First-principles data

At the optB88-vdW//rev-vdW-DF2 level, HCOOH* decomposition to CHOH* and O* on the (111) face of rhodium carrying 1.3 acetylacetonate groups per square nanometer (1.57 nm² cell, acac: acetylacetonate) (remark: the same calculation in rev-vdW-DF2 missed its lab check on clean surfaces' barriers; the barrier may be too high, as the path starts above the reactants' lowest state; any barrier to entering the layer is left out) shows an ETS relative to the gas-phase reactant of 0.16 eV. According to rev-vdW-DF2, the reaction IrCp(CO)2* → IrCp(CO)* + CO* on Ir(211) precovered with 7.7 CO per nm² (lateral cell area: 1.82 nm²) (remark: this method missed its lab check on clean surfaces' barriers) has an ETS relative to the gas-phase reactant of -2.85 eV and a change in transition-state energy from the clean surface, with both energies relative to the gas of 1.98 eV. According to optB88-vdW//rev-vdW-DF2, MoOF₄* → MoOF₃* + F* on Mo(110) already carrying 10.7 × 10¹⁴ CO/cm² (lateral cell area: 1.12 nm²) (remark: the same calculation in rev-vdW-DF2 missed its lab check on clean surfaces' barriers; any barrier to entering the layer is left out) has an ETS relative to the gas-phase reactant of -0.65 eV.